Calculated properties

Pu2Rh2In (space group P4/mbm), +2.4% uniaxial deformation along [100], cell otherwise fixed; DFT-r2SCAN; density of states within about 0.2 eV of the Fermi energy: 1.341 states/eV per atom; spin polarization near the Fermi level: 70.37 %; largest on-site spin moment: 4.968 Bohr magnetons